an N dangling bond (backed by two Si) near the interface of nitrided SiO2 on Si(110), 0.2 Å into the Si from interface 2, Fermi level at the VBM of Si, against H2 molecules by HISS (remark: one site in one model; not checked against measurements) => formation energy relative to the H-passivated site (q = -1) 2.91 eV